First-principles data

Task: estimate the DFT (r2SCAN) result for an ultrathin sheet of ferric oxychloride in Pmmn, orthorhombic (2-layer) (remark: not the ground state).
Answer: ionization potential (IP) 7.0 eV